[r2SCAN+rVV10] Q³ α-cristobalite SiO2(101) surface (4.9 SiOH nm⁻²), gain peak (mostly the O-H stretch of OH bonded to Si) in the infrared difference spectrum (after less before, reacting groups only, field normal to the surface, 20 cm-1 line width) of the step O-HfCl3* + glycol → O-HfCl2(OCH2CH2OH)* + HCl (earlier: HfCl4 binds at O-H and loses Cl as HCl), supercell cross-section 1.6 nm² (remark: such values missed their lab check in r2SCAN+rVV10; the product may have lower forms): ω_harm = 3809 cm^-1